Calculated properties

Q: What does r²SCAN give for melt-quenched amorphous Fe0.68Si0.16B0.16 (remark: a learned potential made the glass)?
A: The harmonic phonon specific heat at 500 K is 0.531 J/g·K and the harmonic phonon specific heat at 600 K is 0.540 J/g·K.